## SiGe2N4 (space group P21/m), (010) surface, 7.6 Å film
PBEsol results
mean distance to the nearest neighbour: 1.742 Å
distance between the film's outermost nuclei: 6.667 Å
shortest distance between two atoms: 1.622 Å

## WRe₂O₉ (space group No. 123), nitrogen-for-oxygen substitution (site 1 of 4), 11.1% N
r2SCAN results
remark: doubtful
lattice constant c: 11.96 Å
mean distance from the doped site to its 2 nearest neighbours: 1.955 Å
change in volume per atom: 4.206 %

## monoclinic zirconia (001) (space group No. 14), 5.2 Å film
MACE-MPA-0+D3(BJ) (machine-learned potential) results
surface energy: 1.3 J/m²
experimental value: ZrO2 (monoclinic, P21/c): mean surface energy 3.4 J/m² (surface enthalpy, anhydrous surface, averaged over facets, calorimetry on nanoparticles)

## MgCd4ZnSe6 (space group Cm), neutral Cd vacancy (site 4 of 4), 36-atom cell
HSEsol results
calculated widest gap near the Fermi level: 1.435 eV
largest spin moment on one atom: 0.269 μB

## 2H-niobium disulfide
LDA results
density of states within about 0.2 eV of the Fermi level: 0.869 states/eV per atom

## MoRu (112̄0) (space group No. 187), 4.1 Å film
PET-OMAD-S (machine-learned potential) results
surface energy: 2.8 J/m²

## cubic dititanium carbide, neutral titanium monovacancy, 24-atom cell
PBE results
density of states within about 0.4 eV of the Fermi level: 0.718 states/eV per atom

## hafnium oxysulfide (001) (space group No. 198), 11.3 Å film
PBEsol results
calculated band gap: 2.1 eV